Computed values

one sulfur atom introduced into the amorphous Ti37Al27C36 structure (in one cell, at the highest saddle of the easiest endless path, with nearby atoms Al 2.23, Al 2.33, Al 2.36, Ti 2.39, Ti 2.66 Å away, without zero-point energy) was studied in RPBE on rescaled r²SCAN geometries (remark: not checked against measurements; the glass itself settled at a site, which makes this unsure; a most stable site has a host atom moved to another place, and a lower one may have been missed; for H in metallic glasses such barriers are mostly above the measured ones; a learned potential made the glass), where its E_a for diffusion equals 2.06 eV. Within LAK on r²SCAN geometries, Se-doped SnO2 (P42/mnm, 4.17% of Sn sites substituted, 1.1×10²¹ cm⁻³) (neutral dopants in a periodic supercell, undoped r2SCAN lattice parameters, without SOC) (remark: not checked against measurements) is found to have a mean energy of the Se p level in the conduction band relative to the VBM of 4.70 eV, a bottom of the Se p level in the conduction band (above the valence band edge) of 4.56 eV, an upper edge of the Se p states within the conduction band, referred to the VBM of 5.06 eV, a filling of the Se p level in the conduction band of 0.0 % and a share on Se of the Se p level in the conduction band of 39 %. An O atom (bonded to 3 In; 3.19 Å from the defect) at interstitial H (charge -1; as H on metal; nearest metals Zn at 1.6 Å, In at 1.9 Å, In at 3.0 Å, In at 3.4 Å and In at 3.5 Å) in amorphous In-Ga-Zn oxide (In:Ga:Zn = 3:1:1) was studied in r2SCAN meta-GGA (remark: not checked against measurements; a learned potential made the glass; usually not the lowest form at this charge; without the cell's charged background, about 0.2 eV higher per unit of positive charge; with the core hole its sign may differ), where its initial-state O 1s core-level shift (CLS) from the mean O binding energy in the defect-free film equals -0.03 eV and its change in the atom's initial-state O 1s binding energy on introducing the defect equals -0.10 eV. Within LAK on r²SCAN geometries, an O atom (bonded to 2 Ga and 1 Zn; 3.65 Å from the defect) at interstitial H (charge -1; as H on metal; nearest metals Zn at 1.6 Å, Zn at 1.8 Å, Ga at 2.8 Å, Zn at 2.9 Å and Zn at 2.9 Å) in gallium zinc oxide (amorphous, 1 Ga per 1 Zn) (remark: such values missed their lab check; a learned potential made the glass; usually not the lowest form at this charge) is found to have a nuclear quadrupole coupling constant C_Q of ¹⁷O of 5.44 MHz. The reaction F* + H* → HF(g) (recombinative desorption) at the two atoms of one dimer (Ge-F and Ge-H) on otherwise chlorine-covered, 2×1-reconstructed (001) surface of silicon (2.36 nm² supercell) was studied in HSE06-D3(BJ)//r²SCAN+rVV10 with a ωB97M-V cluster correction (remark: r2SCAN+rVV10 missed its lab check on barriers), where its activation energy equals 1.96 eV and its transition-state energy relative to the adsorbed products equals 0.57 eV. antipolar orthorhombic (Pbca) Hf0.5Zr0.5O2 with uncompensated vacancies on 3.12% of the O sites (clamped to the polar phase's (111) plane at +2% biaxial strain, in its own lowest orientation, one quasi-random Hf16Zr16O62 cell) was studied in HSE06 on r²SCAN+rVV10 geometries (remark: not checked against measurements), where its computed E_g (counting any defect levels) equals 2.37 eV. Within r²SCAN+rVV10, ZrCp(NMe2)3 adsorbed on W(110), with half a layer of O in threefold hollows (2×1) (coverage 0.88 per nm², intact) (remark: at best metastable, as a reacted form is lower in r2SCAN+rVV10) is found to have a surface preparation energy (distortion to the adsorption geometry) of 1.17 eV, an adsorbate deformation energy of 3.22 eV, an adsorbate-surface interaction energy E_int at the adsorbed geometry of -6.31 eV and a ΔE_c,nl on adsorption (nonlocal dispersion term) of -1.59 eV. the reaction SiH2Cl2* → SiHCl2* + H* on Si-terminated PtSi(011) (axes b < a < c) precovered with 17.7 Pt per nm² (surface cell area 1.58 nm²) was studied in harmonic transition-state theory on optB88-vdW//rev-vdW-DF2 (remark: the same calculation in rev-vdW-DF2 missed its lab check on clean surfaces' barriers; an adsorbed state may be short-lived; it may split as it lands), where its log10 of the forward rate coefficient in s⁻¹ at 200 °C equals 11.7, its log10 of the forward rate coefficient in s⁻¹ at 300 °C equals 11.8 and its log10 of the forward rate coefficient in s⁻¹ at 400 °C equals 11.9.